| formula | space group | case | theory | remark | principal ⁹¹Zr hyperfine value (smallest in size) [MHz] | principal ⁹¹Zr hyperfine value (middle in size) [MHz] | principal ⁹¹Zr hyperfine value (largest in size) [MHz] |
|---|---|---|---|---|---|---|---|
| monoclinic ZrO2 | P21/c | Nb on Zr's site next to Y on Zr's site, charge +1, spin 1/2, about C1 symmetry, nucleus: Zr with 7 O at 2.03 to 2.34 Å, 2.17 Å from the atom with the most spin | HSE06 | the isotropic part is numerically unsure by about 3 MHz; the isotropic part lacks core polarization | 9.65 | 10.5 | 11.9 |
| HfZrO4 (hafnium zirconate) | Pc, monoclinic | H interstitial neighboring Zr-site Al, polar orthorhombic phase, Hf and Zr in alternate (001) planes, charge +1, spin 1/2, about C1 symmetry, nucleus: Zr with 7 O at 2.04 to 2.25 Å, 2.04 Å from the atom with the most spin | HSE06 | a lower, rearranged state exists; the isotropic part is numerically unsure by about 3 MHz; the isotropic part lacks core polarization | 13.1 | 14.0 | 15.5 |